First-principles data

According to PBEsol on HSE06 geometries, a substitutional Fe impurity at the Sn site (FeSn) in rutile SnO2 in #136 (charge -1, spin 5/2, about D2h symmetry, nucleus: Fe with 6 O at 2.04 to 2.05 Å, part of the defect and with the most spin) (remark: transition-metal guests' couplings missed their lab check; the orbital term is left out, and may be large) has a ⁵⁷Fe Fermi contact coupling of -16.4 MHz and an anisotropic ⁵⁷Fe hyperfine coupling constant b (A∥ = a + 2b) of -0.28 MHz. According to DFT-r2SCAN, an O atom (bonded to 1 In and 2 Ga at 1.88 to 2.11 Å) in amorphous InGaZnO_x (In/Ga/Zn molar ratio 1/4/1) (defect-free, quenched sample 2) (remark: such values missed their lab check; a learned potential made the glass) has a ¹⁷O quadrupole coupling constant (C_Q) of 5.05 MHz and an EFG asymmetry parameter η of 0.34. At the transition-state theory on HSE06-D3(BJ)//r²SCAN+rVV10 level, the reaction OH* + Hthd → thd* + H2O (Hthd = 2,2,6,6-tetramethyl-3,5-heptanedione (enol)) on methylated a-SiO2 representing SiOCH, with surface densities of 2.8 nm⁻² for Si-CH3 and 1.4 nm⁻² for OH (1.45 nm² cell, gas at 10 Pa) (remark: r2SCAN+rVV10 missed its lab check on sticking probabilities; a higher saddle may lie on the way; one patch of a glass that a learned potential made; the slab may have a lower form) shows an Arrhenius parameter Ea for the rate constant from the adsorbed state at 250 °C of 2.05 eV, a log10 of the rate constant from the adsorbed state in s⁻¹ at 250 °C of -8.0 and a decadic logarithm of the reaction probability per incident molecule at 250 °C of -16.7. At the ωB97M-V/SMD//B3LYP-D4 level, the aqueous cleavage of the Ga-N bond of Ga(OH)2(H2O)-NH2 (a cluster model of GaN) by OH⁻ (3 further explicit waters, etchant at 1 mol/L, hydrolysis) (remark: this method missed its lab check; includes the metal's uptake of water; the metal may hold too few waters) shows a relative electronic energy of the pre-reactive complex (separated reactants set to zero) of -87.1 kJ/mol, a relative electronic energy of the Ga–N cleavage transition state (separated reactants as zero) of -70.8 kJ/mol and a ΔE_elec of the product complex vs. separated reactants of -83.1 kJ/mol. According to DFT-r2SCAN, an O atom (bonded to 3 In and 1 Ga; 3.28 Å from the defect) at an O vacancy (charge 0; the missing O was bonded to 3 In; nearest metals In at 1.7 Å, In at 1.9 Å, In at 2.3 Å, In at 3.1 Å and Ga at 3.3 Å) in amorphous InGaZnO_x (In/Ga/Zn molar ratio 2/1/1) (remark: not checked against measurements; a learned potential made the glass; with the core hole its sign may differ) has an O 1s binding energy shift without final-state effects, relative to the O average in the defect-free film of 0.56 eV and an initial-state oxygen 1s core-electron binding energy minus that of the same atom without the defect of -0.04 eV. According to rev-vdW-DF2, the reaction Mo(CH2CHCH2)Cp(CO)2* → Mo(cyclo[CCHCHCHCH])(CH2CHCH2)(CO)2* + H* on Mo(110) precovered with 4.6 H per nm² (1.75 nm² cell) (remark: the barrier may be far too high, as the path may not begin at the reactant's lowest pose) has a C-H bond length in the transition state (breaking bond) of 1.46 angstrom, a ν‡ (magnitude of the imaginary frequency, fixed slab) of 901 1/cm, a q_ads(TS), net Bader charge of -3.15 e and a zero-point energy correction to the forward activation energy of -0.17 eV. According to HSE06-D3(BJ)//r²SCAN+rVV10, the reaction O-H* + MoCl5 → O-MoCl4* + HCl at a full inhibitor layer of butanethiol (bound by BuSH + OH* → C4H9S* + H2O; 3.0 per nm²), less one molecule per cell, on hydroxylated monoclinic ZrO2(-111) with 4.5 bridging OH nm⁻² (1.33 nm² cell) (remark: not checked against measurements) has a ΔE_rxn (separated reactants → separated products) of -1.36 eV. At the r²SCAN+rVV10 level, an unsupported (100) nanosheet comprising 8 cationic layers of t-Hf0.5Zr0.5O2 (P42/nmc) (indexed on a 3.6 × 3.6 × 5.2 Å cell, Hf and Zr in alternate planes, with 3 × (O replaced by NH) on each face per 37 Å² cell) (remark: not checked against measurements; it may have no barrier to the lower form; sensitive to the arrangement of H; only metastable; the k-mesh can miss a band edge) shows a depth of the bulk conduction band minimum below the mean vacuum level of the two faces of 0.68 eV. At the DFT-HSE06 level, one added water molecule (whole or as two hydroxyls) in amorphous In2O3 (at a site beside a void where it rests at charge 0 as two hydroxyls, with O bonded to In at 2.20 Å, In at 2.23 Å, and O bonded to In at 2.20 Å, In at 2.35 Å, In at 2.42 Å, Fermi level at the conduction band minimum, against water vapour) (remark: a learned potential made the glass; not checked against measurements, and a related check on crystals missed; without dispersion; one site in one model) shows an E_f (q = 0) of -1.23 eV. According to ωB97M-V//ωB97X-D3(BJ), Au⁻ formation from gaseous Au(PF3) by electron attachment with loss of neutral PF3 (remark: not checked against measurements) has a minimum energy thermochemically required for the reaction at 0 K of -1.25 eV. At the DFT-r2SCAN level, an O atom (bonded to 1 In, 1 Ga and 1 Zn; 2.88 Å from the defect) at an O vacancy holding two H (charge +2; as one H on metal and a hydroxyl; the missing O was bonded to 2 In, 1 Ga and 1 Zn; nearest metals Ga at 1.9 Å, Zn at 2.1 Å, In at 2.3 Å, In at 2.5 Å and Zn at 3.3 Å) in amorphous InGaZnO4 cooled from the melt at 3 K/ps (remark: such values missed their lab check; a learned potential made the glass; the sign means little, as η is near 1) shows a ¹⁷O quadrupole coupling constant (C_Q) of 5.29 MHz and an EFG asymmetry parameter η of 0.93. At the r²SCAN-D4/SMD//B3LYP-D4 with no outer waters level, the aqueous-phase conversion of [Ru(H2O)6]³⁺ to [Ru(C2H4NO2)(H2O)4]²⁺ by uptake of C2H4NO2⁻ and loss of 2 H2O (ligand, in any protonation state: glycinate) (remark: the same calculation in ωB97M-V/SMD missed its lab check; the method's mean absolute error on like measurements is 8.8 log units) shows a lg K for complex formation at 25 °C of 30.2. According to r²SCAN + Boltzmann transport with a constant mean free path, Sn3NiHf5 in #193 (r2SCAN structure) (remark: this method missed its lab check; the bands' parts of the mean Hall coefficient nearly cancel, so unequal scattering could change even its sign; so anisotropic that a polycrystal's value can lie far from the mean) has an apparent Hall density at T = 295 K based on the magnitude of the average RH of 11.3 ×10²² cm⁻³ and a Hall mobility per nm of mean free path at 295 K of 0.327 cm²/(V s). At the DFT-PBEsol level, orthorhombic antipolar Hf0.5Zr0.5O2 (space group No. 61, Pbca) containing magnesium on 3.12% of its cation sites and charge-balancing oxygen vacancies on 1.56% of its O sites (clamped to the polar phase's (111) plane at -1% biaxial strain, in its own lowest orientation, one quasi-random Zr16Hf15MgO63 cell) (remark: not checked against measurements) shows a shortest axis of the pseudocubic unit cell of 4.998 angstrom, a median of the three pseudocubic lattice parameters of 5.052 angstrom and a maximum pseudocubic lattice parameter of 5.216 angstrom. At the r²SCAN+rVV10 level, W_6 on clean Si(100)-p(2×2) with buckled dimers (unreacted with the surface) (remark: this method missed its lab check; an atom lies within the surface; rests on an intact structure that is metastable against reacting with the surface; the flat form isn't level) shows an energy of the heaped or upright form less the flat-lying form of -1.84 eV. According to DFT-PBEsol, perovskite SrHfO3 ((111) film at +2% biaxial strain, space group P21/c, pseudocubic axes a ≤ b ≤ c, single domain at 0 K and fixed strain) (remark: not checked against measurements) has an out-of-plane dielectric constant between fields of ±1 MV/cm of 29.9, a change in out-of-plane polarization from 0 to 1 MV/cm of 2.56 μC cm⁻² and an electrostatic energy density stored at 1 MV/cm along the film normal of 1.27 J/cm³. According to scalar-relativistic r²SCAN, an isolated pair of neutral Br and Pt atoms (lowest electronic state found, spin-unrestricted) has a difference between the numbers of majority- and minority-spin electrons at 0.35 Å of 1, a difference between the numbers of majority- and minority-spin electrons at 0.4 Å of 1, a difference between the numbers of majority- and minority-spin electrons at 0.45 Å of 1, a difference between the numbers of majority- and minority-spin electrons at 0.5 Å of 1, a difference between the numbers of majority- and minority-spin electrons at 0.6 Å of 1 and a difference between the numbers of majority- and minority-spin electrons at 0.7 Å of 1. According to rev-vdW-DF2, inward diffusion of O at the Cu(111) surface (the most weakly bound atom of an adsorbed layer of 5.9 O atoms/nm² (3 per cell), with the others left on the surface, from its most stable site on the surface to that up to 2.15 Å deep) (remark: not checked against measurements; rough, as the saddle is mainly a motion of other atoms; the saddle leads to a state with another adatom moved) has a rate prefactor ν at 300 °C of 1.2e+13 s⁻¹. At the transition-state theory on rev-vdW-DF2//r²SCAN+rVV10 level, the reaction [C4H10O3Si]H* + HfCl4 → [C4H10O3Si]HfCl3* + HCl at a full inhibitor layer of butyltrihydroxysilane (bound by Si(nBu)(OH)3 + NH2* → SiC4H11O3* + NH3; 3.4 per nm²), less one molecule per cell, on non-crystalline Si3N4 with 4.3 surface NH2 and 4.3 surface NH per square nanometer (1.16 nm² cell, gas at 10 Pa) (remark: not checked against measurements; its edge-sharing tetrahedra may be unusually reactive; no saddle was found; one patch of a glass that a learned potential made; the products lie above the transition state; the reference layer relaxed to a lower form; the slab has a lower form; with estimated vibrations) shows a lg(r_net / s⁻¹) per site, competing pathways excluded, T = 150 °C of 4.0, a lg(r_net / s⁻¹) per site, competing pathways excluded, T = 250 °C of 4.1 and a lg(r_net / s⁻¹) per site, competing pathways excluded, T = 350 °C of 4.0. At the ωB97X-D3(BJ) level, gaseous WCl5(OH)⁺ (doublet, cation of: pentachloro(hydroxo)tungsten) shows a Hirshfeld charge q(W) of 0.66 e, a least positive Hirshfeld charge at a single Cl center of 0.00 e, a maximum Hirshfeld partial charge among the Cl atoms of 0.08 e, a sum of Hirshfeld atomic charges over the OH ligand of 0.05 e, a Hirshfeld spin on W of 0.01 and a least positive Hirshfeld spin population of any chlorine atom of 0.00. According to DFT-r2SCAN, ruthenium at the coincidence interface of copper (111) with silicon-terminated 3C-SiC(111) (one solute atom per 0.72 nm², matched at 13:9 surface cells, rotated by 13.9°, SiC strained by -1.4% and -1.4%) (remark: not checked against measurements; an idealized interface, with no sites tried inside the SiC; the conductor would break within itself first; includes a transfer of charge that parted faces wouldn't have) has a free-surface segregation energy of a substitutional solute in bulk copper, segregated to the SiC fracture surface (negative if bound) of -0.99 eV. According to DFT (LDA), monoclinic (P21/c) Hf0.5Zr0.5O2 with Si on 6.25% of the cation sites (clamped to the polar phase's (001) plane at -1% biaxial strain, in its own lowest orientation, one quasi-random Hf15Zr15Si2O64 cell) (remark: not checked against measurements; the monoclinic phase is strongly distorted) has a tr(ε^S)/3 (static, relative) of 18.4, a static κ normal to the film at fixed strain, long axis out-of-plane, 2-fold axis in-plane of 16.6, a mean optical dielectric constant of 5.04, a smallest eigenvalue of the static εr tensor at zero strain change of 16.2, an intermediate principal low-frequency dielectric constant at constant strain, ionic plus electronic of 17.5 and a largest principal static dielectric constant at fixed strain of 21.5. According to DFT-HSE06, Al3Ni5 in #65 (with the a axis shorter than b) (remark: not checked against measurements; this method has a lower state, which isn't used) has a specific Sharvin conductance, (001) plane of 0.597 ×10¹⁵ S/m², a specific Sharvin conductance, (100) plane of 0.682 ×10¹⁵ S/m², a specific Sharvin conductance, (010) plane of 0.445 ×10¹⁵ S/m², a specific Sharvin conductance, (110) plane of 0.592 ×10¹⁵ S/m², a specific Sharvin conductance, (101) plane of 0.607 ×10¹⁵ S/m² and a specific Sharvin conductance, (011) plane of 0.582 ×10¹⁵ S/m². At the PBEsol on r²SCAN geometries level, Ga substituting for In at an IDB*-type inversion domain boundary on (10-10) in InN in #186 (charge 0) (remark: not checked against measurements) shows a ΔE_seg (site adjacent to the fault plane, nearest position, negative = segregation favored) of -0.024 eV and a segregation energy at the lowest-energy site near the fault (negative = bound) of -0.075 eV.